First-principles data

Calculations on Sn3TiMg2O10 (space group Cm) with LDA yield a mean distance from Ti to its 6 nearest neighbours of 1.984 Å and a mean distance from Sn to its 6 nearest neighbours of 2.059 Å.
With PBE, we obtain for ordered Zr0.25Ti0.75O2 (space group C2/m) a mean distance from Ti to its 6 nearest neighbours of 1.986 Å.
Calculations on VTiHfWO8 (space group P2) with PBEsol yield a mean distance from Ti to its 6 nearest neighbours of 1.978 Å and a mean distance from Hf to its 6 nearest neighbours of 2.062 Å.
With PBEsol, we obtain for Ti2ZrHf3N6 (space group Pm) a mean distance from Ti to its 6 nearest neighbours of 2.178 Å and a mean distance from Zr to its 6 nearest neighbours of 2.259 Å.
With PBEsol, we obtain for ordered Hf0.2Ti0.2Zr0.6N (space group Imm2) a mean distance from Ti to its 6 nearest neighbours of 2.202 Å.
Calculations on Ti2ZrC3 (space group Immm) with PBE yield a mean distance from Ti to its 6 nearest neighbours of 2.220 Å.
With PBEsol, we obtain for VTiO4 (space group Pc) a mean distance from Ti to its 6 nearest neighbours of 1.964 Å.
With PBE, we obtain for SnTiHf2O8 (space group P2) a mean distance from Ti to its 6 nearest neighbours of 1.999 Å and a mean distance from Sn to its 6 nearest neighbours of 2.083 Å.